SevenNet-0 (machine-learned potential) predicts that NaNiF$_3$ (space group Pm$\bar{3}$m) has a B$_0$ of 77 GPa. HSE03 gives Ni3Al (space group I4/mmm) a B$_0$ of 191 GPa. Experimentally, Ni3Al (Pm-3m) has a bulk modulus of 170 GPa.